DFT results

According to SevenNet-0 (machine-learned potential), Fe2CoMnNi4 in Pmmm, No. 47 has a formation energy from the elements of 0.01 eV/atom.
According to r²SCAN+SOC, alpha-magnesium antimonide (+1.6% uniaxial strain along [0001]) (remark: doubtful: the k-points may have missed a band edge, or a crossing of bands) has a computed Eg of 0.49 eV. As measured, unstrained Mg3Sb2 (hexagonal, P-3m1) has a band gap of 0.82 eV.
According to rigid-ion Morse (force field), cubic barium zirconate (at 3 GPa) has a lowest optical-branch frequency at the BZ center (negative for an imaginary mode) of 138.6 cm-1.
According to r²SCAN+rVV10, ordered In0.25Ga0.75Se0.75S0.25 in P3m1, No. 156 (+1.6% biaxial strain in the (0001) plane) has a computed minimum vertical band gap of 0.790 eV.